Computed values

Q: What does r2SCAN+rVV10 give for polar orthorhombic (Pca21) ZrO2 with La on 12.5% of the cation sites and F on 6.25% of the anion sites (stress-free, one quasi-random Zr28La4O60F4 cell, single domain, axis 1 the long one and 3 along the polarization as counted from fluorite) (remark: not checked against measurements)?
A: The piezoelectric constant d33 is -2.1 pm/V, the piezoelectric constant d31 is -3.4 pm/V, the piezoelectric constant d32 is -2.0 pm/V, the piezoelectric constant d15 is -2.9 pm/V, the piezoelectric constant d24 is 8.1 pm/V and the piezoelectric constant d33,f of a clamped film (along c) is -3.96 pm/V.

Q: What does r2SCAN+rVV10 give for lutetium-doped wurtzite AlN (25% of cation sites) (cell and ions relaxed to zero stress, one Al₃₆Lu₁₂N₄₈ SQS cell, single ferroelectric domain) (remark: this method missed its lab check)?
A: The piezoelectric constant d33 is 12.5 pm/V, the piezoelectric constant d31 is -5.1 pm/V, the piezoelectric constant d15 is -3.3 pm/V and the piezoelectric constant d33,f of a clamped film (along c) is 7.67 pm/V.

Task: estimate the r2SCAN+rVV10 result for wurtzite GaN co-doped with Ca (8.33% of cation sites) and Ge (8.33% of cation sites) (cell and ions relaxed to zero stress, one Ga₄₀Ca₄Ge₄N₄₈ SQS cell, single ferroelectric domain) (remark: this method missed its lab check).
Answer: piezoelectric constant d33 3.5 pm/V, piezoelectric constant d31 -1.7 pm/V, piezoelectric constant d15 -4.2 pm/V and piezoelectric constant d33,f of a clamped film (along c) 2.42 pm/V

Q: What does HSE06 give for wurtzite GaN co-doped with Sr (12.5% of cation sites) and Ti (12.5% of cation sites) (cell and ions relaxed to zero stress, one Ga₃₆Sr₆Ti₆N₄₈ SQS cell, single ferroelectric domain) (remark: the same calculation in r2SCAN+rVV10 missed its lab check)?
A: The piezoelectric constant d33 is 4.3 pm/V, the piezoelectric constant d31 is -1.7 pm/V, the piezoelectric constant d15 is -3.5 pm/V and the piezoelectric constant d33,f of a clamped film (along c) is 3.06 pm/V.

Task: estimate the HSE06 result for Nd-doped polar orthorhombic HfO₂ (Pca2₁) with Nd on 6.25% of cation sites and charge-compensating vacancies on 1.56% of O sites (mechanically free, single Hf₃₀Nd₂O₆₃ SQS, monodomain, long axis as 1, polarization as 3, sign of P taken from the fluorite reference) (remark: not checked against measurements).
Answer: piezoelectric constant d33 -1.9 pm/V, piezoelectric constant d31 -4.1 pm/V, piezoelectric constant d32 -1.7 pm/V, piezoelectric constant d15 -4.6 pm/V, piezoelectric constant d24 5.3 pm/V and piezoelectric constant d33,f of a clamped film (along c) -3.57 pm/V

Task: estimate the r2SCAN+rVV10 result for wurtzite Al0.67Sc0.33N with Y on 4.17% of the cation sites (stress-free, one quasi-random Al30Sc16Y2N48 cell, single domain) (remark: this method missed its lab check).
Answer: piezoelectric constant d33 26.3 pm/V, piezoelectric constant d31 -9.5 pm/V, piezoelectric constant d15 -2.4 pm/V and piezoelectric constant d33,f of a clamped film (along c) 13.38 pm/V

Task: estimate the r2SCAN+rVV10 result for nitrogen-doped polar orthorhombic HfO₂ (space group Pca2_1), N on 9.38% of anion sites, compensating V_O on 4.69% of O sites (zero stress, Hf₃₂O₅₅N₆ supercell, single domain, axis 1 ∥ long axis, axis 3 ∥ P (fluorite reference)) (remark: not checked against measurements).
Answer: piezoelectric constant d33 0.5 pm/V, piezoelectric constant d31 -1.0 pm/V, piezoelectric constant d32 -1.9 pm/V, piezoelectric constant d15 0.4 pm/V, piezoelectric constant d24 9.3 pm/V and piezoelectric constant d33,f of a clamped film (along c) -0.40 pm/V

Task: estimate the r2SCAN+rVV10 result for wurtzite Al₀.₆₇Sc₀.₃₃N co-doped with Mg (8.33% of cation sites) and Ti (8.33% of cation sites) (cell and ions relaxed to zero stress, one Al₂₄Sc₁₆Ti₄Mg₄N₄₈ SQS cell, single ferroelectric domain) (remark: this method missed its lab check; uncertain, as one strain is very soft; functionals disagree widely).
Answer: piezoelectric constant d33 61.0 pm/V

Q: What does r²SCAN give for Sc-doped, O-deficient Pca2_1 Hf₀.₅Zr₀.₅O₂ with Sc on 6.25% of cation sites and O vacancies on 1.56% (charge-compensating) plus 1.56% (uncompensated) of the O sites (mechanically free, single Hf₁₅Zr₁₅Sc₂O₆₂ SQS, monodomain, long axis as 1, polarization as 3, sign of P taken from the fluorite reference) (remark: not checked against measurements)?
A: The piezoelectric constant d33 is -2.0 pm/V, the piezoelectric constant d31 is -3.2 pm/V, the piezoelectric constant d32 is -2.1 pm/V, the piezoelectric constant d15 is -3.3 pm/V, the piezoelectric constant d24 is 7.2 pm/V and the piezoelectric constant d33,f of a clamped film (along c) is -3.56 pm/V.

Q: What does r²SCAN give for polar orthorhombic (Pca2_1) Hf₀.₅Zr₀.₅O₂, Gd on 3.12% of cation sites, Sc on 3.12% of cation sites, compensating O vacancies on 1.56% of O sites (mechanically free, single Hf₁₅Zr₁₅GdScO₆₃ SQS, monodomain, long axis as 1, polarization as 3, sign of P taken from the fluorite reference) (remark: not checked against measurements)?
A: The piezoelectric constant d33 is -1.7 pm/V, the piezoelectric constant d31 is -2.7 pm/V, the piezoelectric constant d32 is -2.7 pm/V, the piezoelectric constant d15 is -2.7 pm/V, the piezoelectric constant d24 is 7.4 pm/V and the piezoelectric constant d33,f of a clamped film (along c) is -3.32 pm/V.

Task: estimate the HSE06 result for charge-compensated wurtzite Al₀.₇₅Sc₀.₂₅N with 4.17% of the cation sites and 4.17% of the N sites vacant (cell and ions relaxed to zero stress, one Al₃₄Sc₁₂N₄₆ SQS cell, single ferroelectric domain).
Answer: piezoelectric constant d33 27.2 pm/V, piezoelectric constant d31 -8.2 pm/V, piezoelectric constant d15 -1.7 pm/V and piezoelectric constant d33,f of a clamped film (along c) 16.64 pm/V

Task: estimate the LDA result for indium-doped wurtzite AlN (4.17% of cation sites) (cell and ions relaxed to zero stress, one Al₄₆In₂N₄₈ SQS cell, single ferroelectric domain) (remark: the same calculation in r2SCAN+rVV10 missed its lab check).
Answer: piezoelectric constant d33 5.8 pm/V, piezoelectric constant d31 -2.5 pm/V, piezoelectric constant d15 -3.4 pm/V and piezoelectric constant d33,f of a clamped film (along c) 4.33 pm/V

Task: estimate the LDA result for wurtzite AlN co-doped with In (8.33% of cation sites) and Y (8.33% of cation sites) (cell and ions relaxed to zero stress, one Al₄₀In₄Y₄N₄₈ SQS cell, single ferroelectric domain) (remark: the same calculation in r2SCAN+rVV10 missed its lab check).
Answer: piezoelectric constant d33 7.7 pm/V, piezoelectric constant d31 -3.3 pm/V, piezoelectric constant d15 -4.4 pm/V and piezoelectric constant d33,f of a clamped film (along c) 5.28 pm/V

Task: estimate the r2SCAN+rVV10 result for wurtzite GaN co-doped with Ca (4.17% of cation sites) and Zr (4.17% of cation sites) (cell and ions relaxed to zero stress, one Ga₄₄Ca₂Zr₂N₄₈ SQS cell, single ferroelectric domain) (remark: this method missed its lab check).
Answer: piezoelectric constant d33 4.2 pm/V, piezoelectric constant d31 -2.0 pm/V, piezoelectric constant d15 -3.7 pm/V and piezoelectric constant d33,f of a clamped film (along c) 3.00 pm/V

Task: estimate the LDA result for Gd-doped polar orthorhombic ZrO₂ (Pca2₁) with Gd on 12.5% of cation sites and charge-compensating vacancies on 3.12% of O sites (mechanically free, single Zr₂₈Gd₄O₆₂ SQS, monodomain, long axis as 1, polarization as 3, sign of P taken from the fluorite reference) (remark: not checked against measurements; a more distorted form of the stress-free polar phase is lower).
Answer: piezoelectric constant d33 -4.5 pm/V, piezoelectric constant d31 13.3 pm/V, piezoelectric constant d32 -6.1 pm/V, piezoelectric constant d15 3.1 pm/V, piezoelectric constant d24 15.7 pm/V and piezoelectric constant d33,f of a clamped film (along c) -2.20 pm/V

Q: What does HSE06 give for Nb- and N-doped o-HfO₂ (Pca2₁), Nb on 3.12% of cation sites and N on 1.56% of anion sites (mechanically free, single Hf₃₁NbO₆₃N SQS, monodomain, long axis as 1, polarization as 3, sign of P taken from the fluorite reference) (remark: not checked against measurements)?
A: The piezoelectric constant d33 is -1.5 pm/V, the piezoelectric constant d31 is -4.5 pm/V, the piezoelectric constant d32 is -1.7 pm/V, the piezoelectric constant d15 is -3.9 pm/V, the piezoelectric constant d24 is 5.9 pm/V and the piezoelectric constant d33,f of a clamped film (along c) is -3.14 pm/V.